First-principles data

Task: estimate the HISS result for N on O's site near the interface of amorphous HfO2 on amorphous InGa3Zn2O8 (0.6 Å into the amorphous InGa3Zn2O8 from interface 1) (remark: one site in one model; shallow levels aren't counted; includes a wider rearrangement of the stack; a more oxidized form may be more stable).
Answer: stable charge state at the VBM of amorphous InGa$_{3}$Zn$_{2}$O$_{8}$ 5 e and charge state of lowest formation energy at the conduction band minimum of amorphous InGa$_{3}$Zn$_{2}$O$_{8}$ -1 e